When Li2SrSnO4 [I-42m, No. 121] is calculated with r2SCAN shifted to the HSE06 gap, the onset of direct absorption at 1 per μm is 4.53 eV, the calculated onset above band gap is 0.01 eV, the onset of direct absorption at 10 per μm is 4.90 eV, the direct absorption at 589 nm is 0.00 per μm and the efficiency of an ideal solar cell 0.5 μm thick by direct absorption is 0.0 %.